First-principles data

Ti₃Se₃S (space group P6₃/m)
functional: DFT-r2SCAN
interband contribution to ε_2 at 0.5 eV: 37
interband contribution to ε_2 at 0.75 eV: 30
interband contribution to ε_2 at 1 eV: 36
interband contribution to ε_2 at 1.25 eV: 12
interband contribution to ε_2 at 1.5 eV: 10
interband contribution to ε_2 at 2 eV: 7.9

Mg₈Sn₃Si (space group Pm3̄m)
functional: DFT-r2SCAN
incompressibility K: 48.8 GPa

YBeF₅ (space group C2/c)
functional: DFT-r2SCAN
VB1–VB2 splitting: 0.00 eV

Ca₂Ir₂ZnGa₃ (space group Cm)
functional: DFT-r2SCAN
shortest Ir–Ga distance: 2.52 Å
shortest Ir–Zn distance: 2.57 Å
shortest Ca–Ir distance: 2.90 Å